Computed values

- (100) tetragonal CuSb₂Y surface [P4/nmm, #129], 4.3 Å film: rev-vdW-DF2 DOS within ~0.2 eV of E_F 0.256 states/eV per atom
- triclinic Ge₂S₃Sb [P1̄, #2], point defect Se_Sb, 1 in 6: mBEEF (remark: doubtful: it includes the strain energy of another functional's geometry) energy of substitution 0.7 eV
- (001) monoclinic I₂Pb₃S₂ surface [C2/m, #12], 16.2 Å film: HISS+SOC (remark: doubtful: it includes the strain energy of another functional's geometry) surface energy σ 0.0 J/m²
- monoclinic Bi₂O₄Sr [C2/m, #12], point defect Pd_Bi (site 2 of 2), 1 in 8: HSE06 (remark: doubtful) calculated maximum gap around the Fermi energy 1.739 eV